Computed values

NH-terminated TiN(111) (a full NH monolayer on the sites of the next N layer), reaction N-H* + MoF6 → N-MoF5* + HF, supercell area of 0.93 nm² by RPBE//r2SCAN+rVV10 (remark: r2SCAN+rVV10 missed its lab check on barriers) => E$_{TS}$ − E(separated reactants) 1.35 eV
clean W(110), reaction [C4H9S]* + Mo(NtBu)2(NMe2)2 → NMe2* + [C4H9S]Mo(NtBu)2(NMe2) (Mo(NtBu)2(NMe2)2 = bis(tert-butylimido)bis(dimethylamido)molybdenum) at a full inhibitor layer of butanethiol (bound by BuSH → C4H9S* + ½ H2; 6.1 per nm²), supercell area of 1.48 nm² by r2SCAN+rVV10 (remark: not checked against measurements; an inhibitor lifts off the surface, over an unknown barrier; from a constrained structure, not a true saddle) => E$_{TS}$ − E(separated reactants) 8.23 eV, ΔE‡ (from the adsorbed state) 8.81 eV